Computed values

BaSrTiHfO6 (space group #82), biaxially strained by +1% in the (110) plane by HSE06 => calculated direct band gap 4.051 eV
GaAl2P3 (space group #156) by GW (G₀W₀@LDA) => calculated direct band gap 2.962 eV